Simulation summary

## a-InGaZnO$_{4}$ (low density, 5.24 g/cc), O atom (neighbours Ga at 1.86 Å (which has 3 O), In at 2.12 Å (5 O), In at 2.19 Å (5 O); 3.13 Å from the defect) at an O vacancy (charge 0; the missing O was bonded to 1 In, 1 Ga and 2 Zn; nearest metals Ga at 1.5 Å, In at 1.9 Å, Zn at 2.4 Å, Zn at 2.5 Å and Zn at 3.6 Å)
DFT-r2SCAN results
remark: such values missed their lab check; a learned potential made the glass
oxygen-17 quadrupolar coupling C_Q: 5.51 MHz
asymmetry parameter η of the electric field gradient tensor: 0.36

## amorphous In-Ga-Zn-O (In:Ga:Zn = 3:1:2), O atom (bonded to 2 In and 1 Ga; 2.83 Å from the defect) at an O vacancy (charge 0; the missing O was bonded to 1 In, 1 Ga and 2 Zn; nearest metals In at 1.4 Å, Zn at 1.8 Å, Zn at 2.6 Å, Ga at 3.0 Å and Ga at 3.6 Å)
LAK on r2SCAN geometries results
remark: such values missed their lab check; a learned potential made the glass
oxygen-17 quadrupolar coupling C_Q: 3.78 MHz

## amorphous In-Ga-Zn-O (In:Ga:Zn = 10:1:1), O atom (bonded to 2 In and 1 Ga; 2.96 Å from the defect) at interstitial H (charge +1; as a hydroxyl; nearest metals In at 2.6 Å, In at 2.6 Å, Ga at 2.7 Å, In at 3.1 Å and Zn at 3.2 Å)
LAK on r2SCAN geometries results
remark: such values missed their lab check; a learned potential made the glass
oxygen-17 quadrupolar coupling C_Q: 4.84 MHz

## amorphous indium-zinc oxide (1:1 In:Zn), O atom (bonded to 3 In and 2 Zn at 1.98 to 2.57 Å), defect-free, quenched sample 3
r2SCAN with semicore states results
remark: such values missed their lab check; a learned potential made the glass
oxygen-17 quadrupolar coupling C_Q: -3.10 MHz

## Ga$_{2}$O$_{3}$ with an amorphous structure, O atom (bonded to 4 Ga; 2.77 Å from the defect) at an O vacancy holding one H (charge -1; as H on metal; the missing O was bonded to 3 Ga; nearest metals Ga at 1.6 Å, Ga at 1.6 Å, Ga at 2.1 Å, Ga at 3.3 Å and Ga at 3.4 Å)
LAK on r2SCAN geometries results
remark: such values missed their lab check; a learned potential made the glass; metals trap two of the electrons, and in HSE06 such forms are almost never as stable as charge +1
oxygen-17 quadrupolar coupling C_Q: -2.92 MHz

## amorphous In-Ga-Zn oxide (In:Ga:Zn = 3:1:1), O atom (bonded to 2 In and 1 Ga; to 2 In, 1 Ga and 1 Zn without the defect; 2.94 Å from the defect) at an O vacancy holding one H (charge +1; as H on metal; the missing O was bonded to 3 In; nearest metals In at 2.0 Å, In at 2.1 Å, In at 2.2 Å, In at 3.2 Å and Ga at 3.6 Å)
LAK on r2SCAN geometries results
remark: such values missed their lab check; a learned potential made the glass
oxygen-17 quadrupolar coupling C_Q: 3.41 MHz

## amorphous In-Ga-Zn-O (In:Ga:Zn = 1:1:4), O atom (bonded to 1 In and 3 Zn at 1.96 to 2.22 Å), defect-free, quenched sample 2
DFT-r2SCAN results
remark: such values missed their lab check; a learned potential made the glass
oxygen-17 quadrupolar coupling C_Q: -2.97 MHz
asymmetry parameter η of the electric field gradient tensor: 0.52

## amorphous In-Ga-Zn-O (In:Ga:Zn = 4:2:3), O atom (bonded to 1 In and 2 Ga; 2.58 Å from the defect) at interstitial H (charge -1; as H on metal; nearest metals In at 1.9 Å, Ga at 2.0 Å, Ga at 2.1 Å, Ga at 2.8 Å and Zn at 3.4 Å)
LAK on r2SCAN geometries results
remark: such values missed their lab check; a learned potential made the glass; usually not the lowest form at this charge
oxygen-17 quadrupolar coupling C_Q: 4.39 MHz

## amorphous gallium-zinc oxide (2:1 Ga:Zn), O atom (bonded to 2 Ga and 1 Zn at 1.85 to 2.05 Å), defect-free, quenched sample 2
r2SCAN with semicore states results
remark: such values missed their lab check; a learned potential made the glass
oxygen-17 quadrupolar coupling C_Q: 5.01 MHz

## amorphous In-Ga-Zn-O (In:Ga:Zn = 1:3:2), O atom (bonded to 1 In and 2 Ga; 2.45 Å from the defect) at an O vacancy holding two H (charge +2; as one H on metal and a hydroxyl; the missing O was bonded to 2 In and 1 Ga; nearest metals Ga at 1.9 Å, In at 2.1 Å, In at 2.2 Å, Ga at 3.2 Å and Ga at 3.2 Å)
DFT-r2SCAN results
remark: such values missed their lab check; a learned potential made the glass
oxygen-17 quadrupolar coupling C_Q: 5.76 MHz
asymmetry parameter η of the electric field gradient tensor: 0.30

## amorphous indium-gallium oxide (2:1 In:Ga), O atom (bonded to 1 In and 2 Ga at 1.84 to 2.07 Å), defect-free, quenched sample 1
DFT-r2SCAN results
remark: such values missed their lab check; a learned potential made the glass
oxygen-17 quadrupolar coupling C_Q: 5.26 MHz
asymmetry parameter η of the electric field gradient tensor: 0.31

## amorphous In-Ga-Zn-O (In:Ga:Zn = 1:2:1), O atom (bonded to 1 In, 1 Ga and 1 Zn; 2.97 Å from the defect) at interstitial H (charge -1; as H on metal; nearest metals Zn at 1.8 Å, In at 1.9 Å, Zn at 2.8 Å, Ga at 3.0 Å and Zn at 3.2 Å)
HSE06 on r2SCAN geometries results
remark: such values missed their lab check; a learned potential made the glass; usually not the lowest form at this charge; includes a lasting rearrangement of the glass
oxygen-17 quadrupolar coupling C_Q: 6.23 MHz

## amorphous indium-gallium oxide (3:1 In:Ga), O atom (bonded to 2 In and 2 Ga; 3.73 Å from the defect) at an O vacancy (charge +2; the missing O was bonded to 1 In and 2 Ga; nearest metals Ga at 2.1 Å, In at 2.3 Å, Ga at 2.8 Å, In at 3.4 Å and Ga at 3.4 Å)
HSE06 on r2SCAN geometries results
remark: such values missed their lab check; a learned potential made the glass; includes a lasting rearrangement of the glass; the sign means little, as η is near 1
oxygen-17 quadrupolar coupling C_Q: 2.23 MHz

## amorphous In-Ga-Zn oxide (In:Ga:Zn = 1:1:2), O atom (bonded to 1 In, 1 Ga and 2 Zn; 2.46 Å from the defect) at interstitial H (charge +1; as a hydroxyl; nearest metals Zn at 2.3 Å, In at 2.6 Å, In at 2.8 Å, Ga at 2.8 Å and Zn at 3.3 Å)
LAK on r2SCAN geometries results
remark: such values missed their lab check; a learned potential made the glass
oxygen-17 quadrupolar coupling C_Q: -3.52 MHz

## amorphous indium-gallium oxide (1:1 In:Ga), O atom (bonded to 2 In and 2 Ga; 3.30 Å from the defect) at an O vacancy (charge 0; the missing O was bonded to 1 In and 2 Ga; nearest metals Ga at 1.4 Å, Ga at 1.6 Å, In at 2.6 Å, In at 3.8 Å and In at 3.9 Å)
HSE06 on r2SCAN geometries results
remark: such values missed their lab check; a learned potential made the glass
oxygen-17 quadrupolar coupling C_Q: -3.07 MHz

## amorphous In-Ga-Zn oxide (In:Ga:Zn = 2:1:1), O atom (bonded to 1 Ga and 2 Zn; 3.48 Å from the defect) at interstitial H (charge +1; as a hydroxyl; nearest metals Zn at 2.4 Å, Ga at 2.5 Å, In at 2.7 Å, Zn at 2.8 Å and Ga at 3.1 Å)
HSE06 on r2SCAN geometries results
remark: such values missed their lab check; a learned potential made the glass
oxygen-17 quadrupolar coupling C_Q: 4.47 MHz